DFT results

Q: What does PBEsol give for CaZn2Sb2 (space group P-3m1, trigonal) (at 1 GPa)?
A: The electronic density of states near the Fermi level (within about 0.2 eV) is 0.047 states/eV per atom.

Q: What does PW91 give for L21 ZrCu2Al?
A: The electronic density of states near the Fermi level (within about 0.2 eV) is 0.324 states/eV per atom and the average vF is 6.985 10⁵ m/s.

Task: estimate the r2SCAN result for HfWMoC2 (space group R3m).
Answer: electronic density of states near the Fermi level (within about 0.2 eV) 0.633 states/eV per atom, orientationally averaged unscreened plasma frequency 4.864 eV, ħω_p,ab 4.901 eV, c-axis unscreened plasma energy 4.788 eV, ρ0λ averaged over transport directions 9.511 10⁻¹⁶ Ω m² and (ρλ)_ab 9.110 10⁻¹⁶ Ω m²

Task: estimate the PBE result for blue gold (AuIn2) (-2% strain applied along the [110] axis).
Answer: electronic density of states near the Fermi level (within about 0.2 eV) 0.348 states/eV per atom, average vF 11.30 10⁵ m/s, strain-induced change in total energy 1.502 meV/atom and stress along the uniaxial loading direction (positive for tension) -1.023 GPa